First-principles data

| crystal | space group | case | theory | result |
|---|---|---|---|---|
| At6 H3 La1 Sc2 | Cm, No. 8 | on the lattice of LaSc2F3At6 | PET-MAD-S 1.6+D3(BJ) (machine-learned potential) | lowest optical phonon frequency at Γ (imaginary shown as negative) 45.13 1/cm |
| CSi5 | C2/m | - | DFT-PBEsol | lowest optical phonon frequency at Γ (imaginary shown as negative) 106.3 1/cm |
| ordered CaAuP₀.₅Sb₀.₅ | P3m1, No. 156 | at 3 GPa | DFT-PBEsol | lowest optical phonon frequency at Γ (imaginary shown as negative) 58.69 1/cm |
| Be2 Se4 Te1 Zn3 | R3m, No. 160 | -1% biaxial strain in the (11-20) plane | DFT-HSE06 | lowest optical phonon frequency at Γ (imaginary shown as negative) 40.60 1/cm |
| Be1 Zn2 | I4/mmm, No. 139 | - | DFT-PBEsol | lowest optical phonon frequency at Γ (imaginary shown as negative) 102.5 1/cm |
| Cu1 Mg1 Sc1 | Cmcm, No. 63 | - | MACE-MPA-0 (machine-learned potential) | lowest optical phonon frequency at Γ (imaginary shown as negative) 46.23 1/cm |
| PbGe5Si2 | Pmm2 | - | DFT-r2SCAN | lowest optical phonon frequency at Γ (imaginary shown as negative) 51.58 1/cm |
| Si2CGe | P3m1 | - | PET-MAD-S 1.6 (machine-learned potential) | lowest optical phonon frequency at Γ (imaginary shown as negative) 56.14 1/cm |
| ordered In₂S₀.₅Se₀.₅ | C2/m, No. 12 | +2% biaxial strain in the (001) plane, other dimensions held | DFT-HSE06 | lowest optical phonon frequency at Γ (imaginary shown as negative) 37.71 1/cm |
| CuAg2Pd | I4/mmm | - | optB88-vdW | lowest optical phonon frequency at Γ (imaginary shown as negative) 109.2 1/cm |
| InGa2BP4 | R3m | +1% biaxial strain in the (0001) plane, other dimensions held | GFN1-xTB (tight binding) | lowest optical phonon frequency at Γ (imaginary shown as negative) 45.97 1/cm |
| Al1 Bi2 O6 Sc1 | R3, No. 146 | -0.75% biaxial strain in the (0001) plane | DFT-PBEsol | lowest optical phonon frequency at Γ (imaginary shown as negative) 81.28 1/cm; ⟨ε_∞⟩ 6.258; long-wavelength index of refraction (isotropic average) 2.502; linear birefringence (e-ray index minus o-ray index) -0.070 |